Computed values

With HSE, we obtain for monoclinic Cu₂SiSeS₂ [Cc, no. 9] a formation energy of -0.5 eV/atom.